First-principles data

a-InGaZnO4 cooled at a rate of 3 × 10¹² K/s, Zn atom (bonded to 5 O; 3.82 Å from the defect) at an O vacancy (charge +2; the missing O was bonded to 2 In, 1 Ga and 1 Zn; nearest metals In at 2.4 Å, In at 2.5 Å, Zn at 2.5 Å, Ga at 2.9 Å and Ga at 3.4 Å) / HSE06 on r²SCAN geometries (remark: such values missed their lab check; a learned potential made the glass) / quadrupole coupling C_Q of ⁶⁷Zn: 23.1 MHz